- bare α-Al2O3 (0001) substrate, C atom (in C6H18N3Zr; bonded to 3 H and N; C-N 1.47 Å; one of 5 alike) of reacted ZrCp(NMe2)3 (split into C6H18N3Zr (on Al and O) and C5H5 (on Al)), θ = 0.73 nm⁻²: r2SCAN+rVV10 (remark: other products may be lower) shortest C–H bond length 1.09 angstrom, largest bond length d(C–H) 1.10 angstrom, vertical offset Δz from the highest non-H atom of the pre-adsorption surface 2.9 angstrom
- diamond cubic Si, nearest-neighbor C_Si–Ni_i pair, charge 0, Cs symmetry, local vibrational mode: the highest of 3 found about its light atoms: PBEsol at r2SCAN's lattice (remark: further local modes may be missing) harmonic wavenumber for a supercell of 64 lattice sites with single-k-point sampling 622 cm^-1
- F⁻ production by DEA to gas-phase MoF(OH) with Mo(OH) as the neutral fragment: ωB97M-V//ωB97X-D3(BJ) (remark: not checked against measurements) E_th (thermochemical, 0 K) 2.07 eV
- gaseous NiF2: r2SCAN-D4//PBE0-D3(BJ) broken-symmetry (BS) singlet energy referenced to the triplet 60.9 kJ/mol